Formula & Symmetry & System & Theory & Remark & Result & measured \\
\hline
SiC & P63/mmc & (10-10) surface, 9.9 Å film & GGA-PBEsol & - & surface energy per unit area 3.31 J/m² & SiC (phase not stated): mean surface energy 2.8 J/m² (ceramic) \\
ferroelectric lithium niobate(112̄0) surface & - & 10.3 Å thick layer & GGA-PBEsol & - & ionisation energy 6.98 eV & - \\
titanium dioxide-II & - & Ga atom occupying a Ti lattice site (Ga(Ti)), with 12.5% gallium & r²SCAN & - & a-axis length 4.535 Å; b-axis lattice constant 5.528 Å; lattice parameter c 4.924 Å; mean dopant–neighbour distance over the 6 closest atoms 1.988 Å; lattice volume change on a per-atom basis 0.202 % & - \\
Ba₁₀InAl₁₀Bi & No. 25 & - & MACE-MPA-0 (machine-learned potential) & - & bulk modulus 30 GPa & - \\
1T-titanium diselenide & No. 164 & S atom occupying a Se lattice site (S(Se)), 1 out of 18 & r2SCAN+D3(BJ) & - & a-axis length 3.528 Å; lattice parameter c 6.027 Å; mean dopant–neighbour distance over the 3 closest atoms 2.414 Å; lattice volume change on a per-atom basis -0.638 % & - \\
MgZn₂S₃ & - & (010) surface slab, t_film ≈ 12 Å, surface ∥ parent {110}_cubic, outermost S → Te & revPBE+D3(BJ) & - & conduction band minimum below the vacuum level 3.03 eV & - \\
Si₆C₃SnGe₂(010) surface & No. 8 & 16.2 Å thick layer & PET-OMat-S (machine-learned potential) & - & surface energy per unit area 1.15 J/m² & - \\
cuprous oxide & No. 224 & - & r²SCAN & doubtful & ΔEf -0.51 eV per atom & formation enthalpy -168.6 kJ/mol, or -0.5825 eV/atom (cuprite, 298 K) \\